First-principles data

La-Cu-Ga compound La2Cu3Ga [Fmmm, orthorhombic] / DFT (r2SCAN) / La-5d N(E_F) per eV per La atom 1.09 / La-4f N(E_F) per eV per La atom 0.13 / Cu-3d N(E_F) per eV per Cu atom 0.12 / Ga-4s N(E_F) per eV per Ga atom 0.036 / Ga-4p N(E_F) per eV per Ga atom 1.58